First-principles data

| crystal | case | functional | remark | Zr 3d5/2 core-electron binding energy (CEBE) relative to vacuum after calibration to a single measured line [eV] |
|---|---|---|---|---|
| bare monoclinic ZrO2(-111) | surface Zr atom (bonded to 6 O; 1.4 Å below the surface's top heavy atom; one of 9 alike) | HSE06 ΔSCF on r2SCAN+rVV10 geometries | its lab check passed, but had no case like this; its calibration, in a metal, may not carry over; less sure for a transition metal in a compound | 186.80 |